Crystal; Space group; Case; Functional; Remark; Result
clean (1-102) facet of α-phase Al2O3; -; ordered monolayer of the amine C4H11N (R-NH2 → RNH2*, R = butyl), 4.11 molecules/nm², 1 per cell; BEEF-vdW on rev-vdW-DF2 geometries; not checked against measurements; energy change per molecule on reaction of the gas with the uncoated surface (negative if energy is released) -1.56 eV
beta-Si3N4; -; silicon antisite on the nitrogen site paired with an oxygen atom occupying a nitrogen lattice site (SiN–ON), charge -1, spin 1/2, on the N site with 3 Si at a mean 1.74 Å and the N site with 3 Si at a mean 1.74 Å, about C1 symmetry, nucleus: Si with 1 O at 1.66 Å, 2 N at 1.73 to 1.75 Å and 1 Si at 2.17 Å, 3.22 Å from the atom with the most spin; HSE06; the isotropic part lacks core polarization; "²⁹Si principal hyperfine coupling constant (smallest in magnitude) -24.6 MHz; ²⁹Si A-tensor principal component of second-largest magnitude -26.2 MHz; largest-magnitude principal component of A(²⁹Si) -36.2 MHz"
(101) ZnF2; -; reaction Zn* + 2 F* + Al(CH3)3(g) → Zn vacancy + ZnF(CH3)(g) + AlF(CH3)2(g) at a top Zn atom (originally bonded to 5 F), 1.32 nm² supercell; r2SCAN+rVV10; this method missed its lab check on which materials etch; ΔE_overall per atom removed 2.17 eV
hexagonal AlTa2C; P6_3/mmc; vacancy-mediated rhenium diffusion, substitutional on the Al site, paired with V_Al; optB86b-vdW on r2SCAN geometries; "not checked against measurements; activation energies built on it missed their lab check"; "Em in the (001) plane 1.34 eV; highest saddle-point energy for solute jumps, relative to the most stable solute–vacancy pair 1.34 eV"
O vacancy near the o-Hf0.5Zr0.5O2(100)/a-Al2O3 interface; -; 3.9 Å from interface 2 in a-Al2O3, coordinated by 3 Al; HSE06; "one site in one model; a metastable level; a nearby site is lower; a lower state of another sort isn't counted; includes a wider rearrangement of the stack; not converged with the cell's size; a lower structure may be missing; this method missed its lab check"; "trap energy above the o-Hf0.5Zr0.5O2 valence band maximum, +2/+1 transition 5.11 eV; (+2/+1) transition level below the conduction band minimum of orthorhombic Hf0.5Zr0.5O2 0.45 eV; ε(+2/+1) − E_VBM, a-Al2O3 4.78 eV; Ec − E(+2/+1), amorphous Al2O3 0.66 eV"
aqueous hydrolysis of the silicon–nitrogen bond by H2O in silicon nitride modeled as the SiF3-N(SiH3)2 cluster; -; +6 explicit H2O, pure H2O, associative; PBE0-D3(BJ)/SMD//B3LYP-D4; "this method missed its lab check; the change with temperature is unreliable; the vibrations don't confirm a saddle; ωB97M-V's Si-N barriers are far below those from measured etch rates"; "decadic logarithm of the Eyring–Polanyi rate per bond in s⁻¹ at 80 °C in neat water 5.7; decadic logarithm of the Eyring–Polanyi rate per bond in s⁻¹ at 160 °C in neat water 5.5"
gas-phase dissociative ionization e⁻ + P(NEt2)2(OH) → P(NEt2)(OH) + NEt2⁺ (rearranged) + 2 e⁻; -; -; r2SCAN-D4//ωB97X-D3(BJ); not checked against measurements; thermochemical threshold Eth(0 K) 7.96 eV
decomposition of adsorbed HCOOH to adsorbed HCO and adsorbed OH on Mo(110) with 10.7 preadsorbed O atoms per nm²; -; supercell area of 1.12 nm²; harmonic transition-state theory on rev-vdW-DF2; "this method missed its lab check on clean surfaces' barriers; the layer rearranges into a lower form than its reference; the layer has a lower arrangement that the search missed; the barrier may be far too high, as the path may not begin at the reactant's lowest pose; counts from the reactant's rearranged layer; the top may be too high, as its layer is in a higher form than the reactant's"; "log10(kf/s⁻¹) at 200 °C 8.0; log10(kf/s⁻¹) at 300 °C 8.8; log10(kf/s⁻¹) at 400 °C 9.4"